Simulation summary

According to MACE-MPA-0 (machine-learned potential), La2PbSnO6 [R-3] has a volume per atom of 16.7 A^3/atom.
At the LDA level, Pd2NiPtGe4 [Pm] shows a volume per atom of 15.1 A^3/atom.